monoclinic Cu$_2$ZnSiSe$_2$S$_2$ (C2)
functional: ensemble Monte Carlo (on r2SCAN's valleys corrected by HSE06)
drift velocity of electrons at 100 kV/cm: 1.14 10⁷ cm/s

NaGaTe2 (I4/mcm)
functional: AMSET without the carriers' screening of phonons (r2SCAN's bands fitted to HSE06's, with spin-orbit coupling)
share of polar phonons in the pure crystal's scattering of electrons at 600 K: 100 %
ratio of the best axis's peak power factor with electrons at 600 K by AMSET to the worst axis's at that doping: 1.3
peak power factor with electrons at 600 K by AMSET along the best axis: 4.8 μW/(cm K²)
conductivity with 10¹⁹ electrons per cm³ at 600 K by AMSET: 73 S/cm
mobility with 10¹⁹ electrons per cm³ at 600 K by AMSET: 45 cm²/(V s)

Sr2La2MgTi3O12 (P1), (100) surface
functional: r²SCAN
surface energy: 1.26 J/m2

monoclinic BaTe$_3$O$_7$ (P2$_1$/c)
functional: r2SCAN, without spin-orbit coupling, at 300 K
density-of-states mass of the electrons: 4.18 mₑ
density-of-states mass of the holes: 15.71 mₑ

SmPd2Ga3 (P6/mmm)
functional: anisotropic Eliashberg theory in r2SCAN
superconducting temperature by anisotropic Eliashberg theory in r2SCAN, with any correction for spin-orbit coupling: 1.8 K

orthorhombic ScSbTe$_3$ (Pnma)
functional: HSE06
calculated least direct gap: 1.18 eV
calculated band gap with spin-orbit coupling: 0.95 eV

rhombohedral Li$_5$InSn (R3m)
functional: Meep, on r2SCAN+rVV10
contrast of the mask's dense lines: 94.5 %
mask's difference in best focus between two pitches: 19.1 nm

chalcopyrite AgAlS2 (I-42d)
functional: r2SCANh, of the electrons alone, at long wavelengths
birefringence: 0.070
refractive index: 2.241
expt.: refractive index = 2.3 (chalcopyrite)

monoclinic Cu$_2$Ga$_2$Te$_3$Se (C2)
functional: r2SCAN+rVV10
calculated band gap: 0.69 eV

CaGa2S4 (R-3m), (0001) surface
functional: r2SCAN+rVV10
ionization potential: 5.75 eV

monoclinic ThNiGe$_3$ (P2/m)
functional: r²SCAN
magnetic moment: 0.00 μB/atom

tetragonal MnFe$_2$Co (I4/mmm)
functional: r²SCAN
volume: 11.7 Å³/atom